Computed values

DFT (LDA) predicts that InLiO (P4/mmm) (at 7.5 GPa) has a density of states within about 0.2 eV of the Fermi level of 0.130 states/eV per atom.
mBJ gives Ag6SiCrO8 (R3) (remark: doubtful) a hole mass (harmonic mean over directions) of 4.088 m_e.
PBEsol+D3 predicts that Al2CS (P3m1) has an energy of formation of -0.5 eV per atom.
PET-MAD-S 1.6 (machine-learned potential) predicts that IGZO (InGaZnO4) (R3m) (uniaxial strain ∥ [11-20]: -2%) has a volume of 12 Å³ per atom.
DFT-r2SCAN gives Mg2Zn2S3Se (P1) (P1 order with 50% unlike pairs) a theoretical band gap of 2.7 eV.
GW (G0W0 from PBE) predicts that ordered Sr0.5Ca0.5F2 (P4/mmm) has a theoretical smallest direct gap of 10.06 eV.
DFT-r2SCAN gives orthorhombic NiGe (Pnma) (remark: doubtful: it includes the strain energy of another functional's geometry) an energy of formation of -0.3 eV per atom.
DFT (LDA) predicts that antiperovskite Mn3PdN (Pm-3m) (remark: not the ground state) has a density of states within about 0.2 eV of the Fermi level of 1.091 states/eV per atom, a spin polarisation near the Fermi level of 3.91 % and a largest spin moment on one atom of 2.515 μB.